Computed values

AgAs2Ga3Te2 in #115
functional: PET-MAD-S 1.6 (machine-learned potential)
lowest optical-branch frequency at the BZ center (negative for an imaginary mode): 32.88 1/cm

Ti2N in R-3m
functional: SOGGA
lowest optical-branch frequency at the BZ center (negative for an imaginary mode): 237.5 1/cm

Hg2SeTe in R3m, +1.5% biaxial strain in the (11-20) plane
functional: r²SCAN
lowest optical-branch frequency at the BZ center (negative for an imaginary mode): 17.61 1/cm

L12 NbZn3
functional: MACE-MPA-0 (machine-learned potential)
lowest optical-branch frequency at the BZ center (negative for an imaginary mode): 147.6 1/cm

AlCo4GeIn2 in #47
functional: CHGNet 0.3.0 (machine-learned potential)
lowest optical-branch frequency at the BZ center (negative for an imaginary mode): -76.34 1/cm

LiSr2AgO4 in P4/mmm, +3% uniaxial strain along [001], other dimensions held
functional: r²SCAN
lowest optical-branch frequency at the BZ center (negative for an imaginary mode): 87.37 1/cm

Cd3Te5Zn2 in #160, uniaxial [11-20] strain of +3%, laterally clamped
functional: r²SCAN
lowest optical-branch frequency at the BZ center (negative for an imaginary mode): 23.25 1/cm

CrFe4Pt in #216
functional: HSE06
lowest optical-branch frequency at the BZ center (negative for an imaginary mode): 39.50 1/cm